DFT results

We ran rev-vdW-DF2 on a single O adatom on 4% biaxially tensile-strained freestanding monolayer 2H-MoS2 (remark: not checked against measurements) and found that its binding energy of the free neutral atom to the sheet (positive if bound) is 3.74 eV.
We ran r2SCAN+rVV10 on an adatom of Se on free-standing monolayer WSe2 (2H) under 2% biaxial compression (remark: not checked against measurements) and found that its binding energy of the free neutral atom to the sheet (positive if bound) is 1.25 eV.
We ran r2SCAN+rVV10 on Cl adatom on free-standing monolayer 2H-WS2 (remark: not checked against measurements) and found that its binding energy of the free neutral atom to the sheet (positive if bound) is 0.82 eV.
When free-standing h-BN monolayer with an Ag adatom is calculated with HSE06 (remark: not checked against measurements), the binding energy of the free neutral atom to the sheet (positive if bound) is 0.02 eV.
When an adatom of Te on free-standing monolayer 2H-MoTe2 is calculated with rev-vdW-DF2 (remark: not checked against measurements), the binding energy of the free neutral atom to the sheet (positive if bound) is 1.48 eV.